Calculated properties

When 1,3-dimethylimidazol-2-ylidene adsorbed on 4H-SiC(0001), with one OH on each top Si atom (not dissociated, surface concentration 1.02E14 cm-2) is calculated with r2SCAN+rVV10 (remark: an idealized termination; at best metastable, as a reacted form is lower in r2SCAN+rVV10), the shortest C(adsorbate)-H(surface) bond length is 1.69 Å.